Computed values

* InGaAl4N6 in Cm, no. 8, -2.25% strain applied along the [100] axis: DFT (PBEsol) energy relative to the unstrained structure 4.918 meV/atom, uniaxial stress σ (positive in tension) -6.027 GPa
* InGaAlP3 in Cm, no. 8, +1.5% biaxial (100) strain at constant perpendicular cell length: GFN1-xTB (tight binding) energy relative to the unstrained structure 5.180 meV/atom, mean in-plane normal stress in the tension-positive convention 2.333 GPa
* TiMoRu2 in P4/mmm, no. 123, +1% strain applied along the [001] axis: PET-OMAD-S (machine-learned potential) energy relative to the unstrained structure 0.943 meV/atom, uniaxial stress σ (positive in tension) 2.082 GPa
* inverse perovskite Ti3InN, +2.25% strain applied along the [110] axis: DFT (r2SCAN) energy relative to the unstrained structure -1.382 meV/atom, uniaxial stress σ (positive in tension) 0.615 GPa
* LuYNi2In in Amm2, no. 38, (100)-plane biaxial strain: +2%: MACE-MPA-0 (machine-learned potential) energy relative to the unstrained structure 5.511 meV/atom, mean in-plane normal stress in the tension-positive convention 2.160 GPa
* B1 lead(II) sulfide, (001)-plane biaxial strain: -1.5%: DFT (PBE) energy relative to the unstrained structure 5.978 meV/atom, mean in-plane normal stress in the tension-positive convention -2.321 GPa
* SnGeSe2, two-dimensional (2D) nanosheet, uniaxially strained by -1% along a shortest lattice vector: DFT (PBE) energy relative to the unstrained structure 0.325 meV/atom, uniaxial stress (tension positive) -0.230 N/m
* Zn2GaAl3O8 in Cm, +0.75% biaxial strain in the (001) plane: MACE-MPA-0+D3(BJ) (machine-learned potential) energy relative to the unstrained structure 0.889 meV/atom, mean in-plane normal stress in the tension-positive convention 1.860 GPa
* Mn2TeO6 in P42/mnm, no. 136, uniaxial ε_[110] = -3%, ε⊥ = 0: MACE-MPA-0 (machine-learned potential) energy relative to the unstrained structure 7.683 meV/atom, uniaxial stress σ (positive in tension) -7.105 GPa
* InGaAl2P4 in P3m1, no. 156, (0001)-plane biaxial strain: -1.5%: DFT (PBEsol) energy relative to the unstrained structure 5.526 meV/atom, mean in-plane normal stress in the tension-positive convention -2.736 GPa
* SnGe4SeTe4 in Cm, no. 8, +2% biaxial (010) strain at constant perpendicular cell length: DFT (PBEsol) energy relative to the unstrained structure 6.124 meV/atom, mean in-plane normal stress in the tension-positive convention 1.850 GPa
* BaSrHfTiO6 in P4/nmm, -2.25% biaxial strain in the (001) plane, other dimensions held: DFT (PBEsol) energy relative to the unstrained structure 20.32 meV/atom, mean in-plane normal stress in the tension-positive convention -11.27 GPa
* Pt3Fe in Cmmm, no. 65, (001)-plane biaxial strain: +1.5%: PET-OMat-S (machine-learned potential) energy relative to the unstrained structure 6.935 meV/atom, mean in-plane normal stress in the tension-positive convention 4.930 GPa
* MgCdF4 in Cmmm, -1.5% biaxial strain in the (010) plane: DFT (LDA) energy relative to the unstrained structure 5.037 meV/atom, mean in-plane normal stress in the tension-positive convention -4.412 GPa
* Ga4TeSe3 in P3m1, no. 156, -0.75% strain applied along the [1-100] axis: PET-OMAD-S+D3(BJ) (machine-learned potential) energy relative to the unstrained structure 0.332 meV/atom, uniaxial stress σ (positive in tension) -0.592 GPa
* TaNbN2 in Imm2, no. 44, (001)-plane biaxial strain: +3%: DFT (LDA) energy relative to the unstrained structure 48.63 meV/atom, mean in-plane normal stress in the tension-positive convention 23.43 GPa